Computed values

With rev-vdW-DF2//r²SCAN+rVV10, we obtain for (cyclopentadienyl)tris(dimethylamido)hafnium adsorbed on a full inhibitor layer of CF3COOH (bound by CF3COOH → C2O2F3* + ½ H2; 6.3 per nm²), less one molecule per cell, on bare Ru(0001) (1.57 nm² cell) (remark: not checked against measurements; the adsorbed precursor is ionized, so this holds only at about one per cell) a molecular adsorption energy (negative if bound) of -0.78 eV.